First-principles data

Within LDA, SnMoTe4 (P2/m) is found to have an electronic DOS in a window of about ±0.2 eV centered on the Fermi energy of 0.667 states/eV per atom.
ScVAs2 (R-3m) was studied in PBE, where its electronic DOS in a window of about ±0.2 eV centered on the Fermi energy equals 0.952 states/eV per atom, its mean magnitude of the group velocity on the Fermi surface equals 2.044 10⁵ m/s, its electron spin polarization in an energy window around EF equals 75.21 % and its largest atomic spin magnetic moment equals 1.544 μB.
Within r²SCAN, fcc Fe (Fm-3m) (remark: not the ground state) is found to have an electronic DOS in a window of about ±0.2 eV centered on the Fermi energy of 0.812 states/eV per atom, a mean magnitude of the group velocity on the Fermi surface of 4.366 10⁵ m/s, an electron spin polarization in an energy window around EF of -68.26 % and a largest atomic spin magnetic moment of 2.878 μB. Measurements on Fe (Fm-3m) find an ordered moment of 0.7 μB (fcc, for Fe, metastable fcc phase).
Cr2AlNbSe6 (R3) (+0.75% biaxial strain in the (0001) plane) was studied in PBEsol, where its electronic DOS in a window of about ±0.2 eV centered on the Fermi energy equals 0.315 states/eV per atom, its electron spin polarization in an energy window around EF equals -54.93 %, its largest atomic spin magnetic moment equals 2.676 μB, its E(ε) − E(0) equals 0.849 meV per atom and its average of the two in-plane principal stresses (tension taken as positive) equals 0.961 GPa.
Within r²SCAN, AlSn (Pm-3m) is found to have an electronic DOS in a window of about ±0.2 eV centered on the Fermi energy of 0.492 states/eV per atom.
Within PBE+D3(BJ), NiTeSe (P3m1) is found to have an electronic DOS in a window of about ±0.2 eV centered on the Fermi energy of 0.478 states/eV per atom and a mean magnitude of the group velocity on the Fermi surface of 5.611 10⁵ m/s.
Sc2In (P63/mmc) was studied in PBEsol, where its electronic DOS in a window of about ±0.2 eV centered on the Fermi energy equals 1.468 states/eV per atom.
Within optB86b-vdW, an ultrathin sheet of HfPtS2Te2 (+3% uniaxial strain in its plane, at right angles to a shortest lattice vector) (remark: doubtful) is found to have an electronic DOS in a window of about ±0.2 eV centered on the Fermi energy of 0.219 states/eV per atom.